{"formula": "C12H16CaN12O16Rb2", "sg": "C2/m", "xc": "r2SCAN+rVV10", "elastic constant (C46) [GPa]": 3.2}
{"formula": "Cs2MnFe(CN)6", "sg": "Fm-3m", "xc": "DFT (r2SCAN)", "elastic constant (C11) [GPa]": 108, "elastic constant (C12) [GPa]": 28.1, "elastic constant (C44) [GPa]": 5.7}
{"formula": "Pa", "sg": "I4/mmm", "xc": "DFT (r2SCAN)", "elastic constant (C11) [GPa]": 144, "elastic constant (C12) [GPa]": 117, "elastic constant (C13) [GPa]": 37.7, "elastic constant (C33) [GPa]": 231, "elastic constant (C44) [GPa]": 70.0, "elastic constant (C66) [GPa]": 39.4}
{"formula": "Y3Mg2Ga", "sg": "P-3m1", "xc": "DFT (r2SCAN)", "elastic constant (C11) [GPa]": 111, "elastic constant (C12) [GPa]": 30.7, "elastic constant (C13) [GPa]": 16.2, "elastic constant (C33) [GPa]": 118, "elastic constant (C44) [GPa]": 28.9, "elastic constant (C14) [GPa]": 16.1}
{"formula": "BaAg5", "sg": "P6/mmm", "xc": "DFT (r2SCAN)", "elastic constant (C11) [GPa]": 74.6, "elastic constant (C12) [GPa]": 47.6, "elastic constant (C13) [GPa]": 55.1, "elastic constant (C33) [GPa]": 103, "elastic constant (C44) [GPa]": 18.2}
{"formula": "LaMgInBi3", "sg": "P2_1/m", "xc": "r2SCAN+rVV10", "elastic constant (C46) [GPa]": -1.2}
{"formula": "CuScS2", "sg": "P2/m", "xc": "DFT (r2SCAN)", "elastic constant (C44) [GPa]": 49.9, "elastic constant (C55) [GPa]": 35.5, "elastic constant (C66) [GPa]": 31.3, "elastic constant (C15) [GPa]": 11.5, "elastic constant (C25) [GPa]": 15.2, "elastic constant (C35) [GPa]": 1.4}
{"formula": "Bi3TaO7", "sg": "P-1", "xc": "DFT (r2SCAN)", "elastic constant (C45) [GPa]": -19.6, "elastic constant (C46) [GPa]": -1.4, "elastic constant (C56) [GPa]": 9.3}